Calculated properties

La4CdNiO4 (Cmmm) was studied in LDA (remark: doubtful: the cell and its end members may not have kept one structure), where its energy of mixing from La2CdO2 and La2NiO2 in the I4/mmm structure equals 26.73 meV/atom.